{"formula": "germanium", "sg": "No. 227", "case": "ordered alloy with As substituting for 1 of 16 Ge atoms, neutral Ge15As cell of symmetry F-43m, in tension along [111], other stresses relaxed", "xc": "DFT-r2SCAN", "strain energy (at 1% tensile strain) [meV/atom]": 0.6, "strain energy (at 2.5% tensile strain) [meV/atom]": 4.3, "strain energy (at 5% tensile strain) [meV/atom]": 18.0, "strain energy (at 7.5% tensile strain) [meV/atom]": 39.9, "strain energy (at 10% tensile strain) [meV/atom]": 69.4, "strain energy (at 12.5% tensile strain) [meV/atom]": 105.2}
{"formula": "zirconium nitride", "sg": "No. 225", "case": "in shear on (001) along [100], other stresses relaxed", "xc": "DFT-r2SCAN", "strain energy (at 35% shear strain) [meV/atom]": 542.6}